Compound & System & Theory & Remark & net Si atom uptake per ALD cycle at 400 °C [atoms/nm²] & net Ti atom uptake per ALD cycle at 400 °C [atoms/nm²] \\
\hline
thermal ALD of TiSi2 on Si/Ti-terminated C54-TiSi2(131) (axes a < b < c) from TiCl4, then SiH3Cl & doses: 10 Pa for 2 s then 100 Pa for 10 s, with 5 s purges & a mean-field microkinetic model on r2SCAN+rVV10//rev-vdW-DF2 (worse than guessing on published processes) & this model missed its lab check; some by-products' volatility is assumed; saturation is unsure, as dense layers rebuild the surface; no growth of TiSi2; that may be false, as this functional puts deposition too far uphill & 0.00 & 0.00 \\